crystal	symmetry	system	method	remark	highest optical phonon frequency at Γ [cm-1]
orthorhombic CdBe3S3Se	Pmm2, No. 25	-	DFT-PBEsol	without LO-TO splitting	610
trigonal Pd3InCu2	P-3m1, No. 164	-	MACE-MPA-0 (machine-learned potential)	without LO-TO splitting	221
rhombohedral La2PtAl3	R-3m, No. 166	under 1 GPa pressure	hybrid DFT (HSE06)	without LO-TO splitting	312
monoclinic Cu2GeO3	Cc, No. 9	-	DFT-PBEsol	without LO-TO splitting	730